Computed values

Calculations on a phosphorus-site vacancy in hexagonal K₃P (P6₃/mmc) with a hydrogen-like model (on r2SCAN+rVV10's band mass) (remark: a hydrogen-like estimate) yield an EC − ED of 0.02 eV.